Calculated properties

| compound | symmetry | method | result |
|---|---|---|---|
| Ca₂CeH₈ | Immm | r2SCAN meta-GGA | energy above the hull (EAH) 39 meV atom⁻¹; atomisation energy per atom 3.00 eV per atom; density 3.39 g/cm^3 |
| C₆H₂BrF₃ | Pc | HSE06 hybrid DFT | calculated VBM–CBM gap 5.27 eV |